Computed values

a-HfO2 with a surface OH coverage of 6.7 per nm², reaction O-H* + Hf(MeCp)2Me2 → O-Hf(MeCp)2Me* + CH4 (Hf(MeCp)2Me2 = dimethylbis(methylcyclopentadienyl)hafnium) at a full inhibitor layer of acetylacetone (enol) (bound by Hacac + OH* → C5H7O2* + H2O; 3.3 per nm²), less one molecule per cell,, 1.19 nm² surface unit cell by r2SCAN+rVV10 (remark: a surface atom is drawn up, over an unknown barrier; an unconfirmed saddle; one patch of a glass that a learned potential made) -> Bader charge of the reacting O atom at the transition state -1.29 e, Bader charge of the reacting H atom at the transition state 0.46 e, Bader charge of the reacting Hf atom at the transition state 2.23 e, Bader charge of the reacting C atom at the transition state -0.45 e
a-SiO2 with a surface OH coverage of 4.1 per nm², reaction O-H* + Ru(EtCp)2 → O-Ru(EtCp)* + EtCpH (Ru(EtCp)2 = bis(ethylcyclopentadienyl)ruthenium) at a full inhibitor layer of (dimethylamino)dimethyl(3,3,3-trifluoropropyl)silane (bound by SiMe2(C2H4CF3)(NMe2) + H* → SiC5H10F3* + C2H7N; 2.1 per nm²), 1.45 nm² surface unit cell by r2SCAN+rVV10 (remark: an unconfirmed saddle; one patch of a glass that a learned potential made; the slab has a lower form) -> Bader charge of the reacting O atom at the transition state -1.43 e, Bader charge of the reacting H atom at the transition state 0.45 e, Bader charge of the reacting Ru atom at the transition state 0.79 e, Bader charge of the reacting C atom at the transition state -0.19 e